First-principles data

- α-cristobalite SiO2 (101) with silanol number α_OH = 4.9 nm⁻² (single silanols), Mo atom (in C10H26MoN3O; bonded to 3 N and O, and to O of the surface) of the adsorbed product of the step O-Mo(NtBu)2(NMe2)* + H2O → O-Mo(NtBu)(NHtBu)(NMe2)(OH)* (earlier: Mo(NtBu)2(NMe2)2 binds at O-H and loses NMe2 as HNMe2), coverage 0.61 per nm²: PBEsol ΔSCF on r2SCAN+rVV10 geometries (remark: not checked against measurements; the product may have lower forms; less sure for a transition metal in a compound) core-level Mo 3d5/2 binding-energy shift (relative to Mo bonded to 4 N in gaseous Mo(NtBu)2(NMe2)2) 1.62 eV